PET-MAD-S 1.6 (machine-learned potential) predicts that beta-BeO (uniaxial strain ε = +1% along [110]) has an energy relative to the unstrained cell of 0.773 meV/atom and a uniaxial stress, positive in tension of 3.464 GPa.
SevenNet-0 (machine-learned potential) gives V2CGe (space group P63/mmc) (+1.12% shear strain between [1-100] and [11-20]) an energy relative to the unstrained cell of 0.170 meV/atom and a shear stress of 0.408 GPa.
r2SCAN+rVV10 predicts that Ti₆SeO₅ (space group P-62m) ((10-10) biaxial strain, ε = +1%) has an energy relative to the unstrained cell of 2.968 meV/atom and a mean in-plane stress, positive in tension of 4.388 GPa.
PBEsol gives rock-salt CaO (under +4.5% shear between [110] and [001]) an energy relative to the unstrained cell of 6.624 meV/atom and a shear stress of 3.493 GPa.
PBEsol predicts that HgSc₄As₄Se (space group R3m) (uniaxial strain ε = +3% along [11-20]) has an energy relative to the unstrained cell of 1.041 meV/atom and a uniaxial stress, positive in tension of 0.308 GPa.
PET-MAD-S 1.6 (machine-learned potential) gives K₄SeSO₆ (space group P3m1) ((0001) biaxial strain, ε = -1%) an energy relative to the unstrained cell of 0.772 meV/atom and a mean in-plane stress, positive in tension of -0.666 GPa.
r2SCAN predicts that SrPtTeO₆ (space group P312) (biaxially strained by -4.5% in the (0001) plane, cell otherwise fixed) has an energy relative to the unstrained cell of 67.83 meV/atom and a mean in-plane stress, positive in tension of -18.52 GPa.
PET-OMat-S (machine-learned potential) predicts that Mg3ZnO4 (space group P-6m2) (+1.5% biaxial strain in the (0001) plane) has an energy relative to the unstrained cell of 3.490 meV/atom and a mean in-plane stress, positive in tension of 3.113 GPa.
r2SCAN predicts that BeTe (space group F-43m) (under +1.12% shear between [110] and [001]) has an energy relative to the unstrained cell of 0.462 meV/atom and a shear stress of 0.582 GPa.
CHGNet 0.3.0 (machine-learned potential) gives Hf₃ZrTi₂Au₃Cu₃ (space group Cmm2) (uniaxial strain ε = -1.2% along [001]) an energy relative to the unstrained cell of 0.390 meV/atom and a uniaxial stress, positive in tension of -0.609 GPa.
PBEsol gives ordered Sr₀.₂₅Ca₀.₇₅O (space group Pm-3m) ((001) biaxial strain, ε = +3%) an energy relative to the unstrained cell of 16.78 meV/atom and a mean in-plane stress, positive in tension of 5.927 GPa.
SCAN+rVV10 gives ordered Ga₀.₅Al₀.₅N (space group R-3m) (uniaxial strain ε = +1.5% along [0001]) an energy relative to the unstrained cell of 3.641 meV/atom and a uniaxial stress, positive in tension of 9.786 GPa.
r2SCAN gives CeSnO₄ (space group P4/mmm) (biaxially strained by -4.5% in the (001) plane, cell otherwise fixed) an energy relative to the unstrained cell of 87.06 meV/atom and a mean in-plane stress, positive in tension of -28.05 GPa.
r2SCAN+rVV10 gives Pb₂CdSn₂S₅ (space group R-3m) ((0001) biaxial strain, ε = -1.5%) an energy relative to the unstrained cell of 3.182 meV/atom and a mean in-plane stress, positive in tension of -1.422 GPa.
r2SCAN+rVV10 predicts that ordered In₀.₅Ga₀.₅Se₀.₇₅Te₀.₂₅ (space group Cm) ((100) biaxial strain, ε = +2%) has an energy relative to the unstrained cell of 6.505 meV/atom and a mean in-plane stress, positive in tension of 1.776 GPa.
PET-OMAD-S (machine-learned potential) gives HfPt₂Ga (space group P6₃/mmc) ((11-20) biaxial strain, ε = -0.75%) an energy relative to the unstrained cell of 1.760 meV/atom and a mean in-plane stress, positive in tension of -2.232 GPa.
SevenNet-0 (machine-learned potential) gives Co₆Zn₃Si₂Ge (space group Cmmm) ((001) biaxial strain, ε = -2%) an energy relative to the unstrained cell of 3.699 meV/atom and a mean in-plane stress, positive in tension of -2.693 GPa.
r2SCAN gives HgPbSe₂ (space group P-4m2) ((110) biaxial strain, ε = +3%) an energy relative to the unstrained cell of 2.987 meV/atom and a mean in-plane stress, positive in tension of 0.441 GPa.
PBEsol predicts that Ca₃SeC₃ (space group P-6m2) ((0001) biaxial strain, ε = -1%) has an energy relative to the unstrained cell of 2.174 meV/atom and a mean in-plane stress, positive in tension of -1.784 GPa.
r2SCAN+D3(BJ)-ATM predicts that AlP (space group P4₂/mnm) (biaxially strained by +3% in the (100) plane, cell otherwise fixed) has an energy relative to the unstrained cell of 23.32 meV/atom and a mean in-plane stress, positive in tension of 5.550 GPa.
PET-OMat-S+D3(BJ) (machine-learned potential) gives MgGeN2 (space group R-3m) (-3% biaxial strain in the (10-10) plane, other dimensions held) an energy relative to the unstrained cell of 27.15 meV/atom and a mean in-plane stress, positive in tension of -17.04 GPa.
PBEsol gives CsK2RbAu2P2 (space group Pm) (+1% biaxial strain in the (001) plane) an energy relative to the unstrained cell of 0.377 meV/atom and a mean in-plane stress, positive in tension of 0.198 GPa.
PBEsol predicts that wurtzite-stannite Cu₂CdSiSe₄ (under +4.5% shear between [100] and [001]) has an energy relative to the unstrained cell of 3.061 meV/atom and a shear stress of 0.991 GPa.
PBEsol gives Y₂O₂Se (space group P-3m1) (-3% [11-20] uniaxial strain, lateral dimensions fixed) an energy relative to the unstrained cell of 10.29 meV/atom and a uniaxial stress, positive in tension of -6.511 GPa.
PET-MAD-S 1.6 (machine-learned potential) predicts that Cu4Sn (space group I4/m) (+1.6% biaxial strain in the (001) plane, other dimensions held) has an energy relative to the unstrained cell of 5.034 meV/atom and a mean in-plane stress, positive in tension of 3.541 GPa.
PBEsol predicts that K2NiF4-type Ca₂SiO₄ ((100) biaxial strain, ε = +2%) has an energy relative to the unstrained cell of 8.297 meV/atom and a mean in-plane stress, positive in tension of 6.094 GPa.
r2SCAN gives InAlPSb (space group Pmm2) (-3% biaxial strain in the (001) plane) an energy relative to the unstrained cell of 15.28 meV/atom and a mean in-plane stress, positive in tension of -3.082 GPa.
r2SCAN+D3(BJ) predicts that α-Bi₂SeO₅ (space group Aem2) (biaxially strained by +4.5% in the (001) plane, cell otherwise fixed) has an energy relative to the unstrained cell of 16.03 meV/atom and a mean in-plane stress, positive in tension of 2.913 GPa.
SCAN+rVV10 predicts that Al₆PAs₂Sb₃ (space group P3m1) (biaxially strained by +1.5% in the (0001) plane, cell otherwise fixed) has an energy relative to the unstrained cell of 5.522 meV/atom and a mean in-plane stress, positive in tension of 2.287 GPa.
rVV10 predicts that Hf2TiS5Se (space group Cm) (+4.5% uniaxial strain along [100], other dimensions held) has an energy relative to the unstrained cell of 4.869 meV/atom and a uniaxial stress, positive in tension of 1.388 GPa.
r2SCAN predicts that ordered In₀.₅Ga₀.₅P₀.₅As₀.₅ (space group R3m) (biaxially strained by -4.5% in the (0001) plane, cell otherwise fixed) has an energy relative to the unstrained cell of 56.88 meV/atom and a mean in-plane stress, positive in tension of -9.207 GPa.
LDA predicts that BSe (space group R-3m) ((0001) biaxial strain, ε = -2%) has an energy relative to the unstrained cell of 12.38 meV/atom and a mean in-plane stress, positive in tension of -6.405 GPa.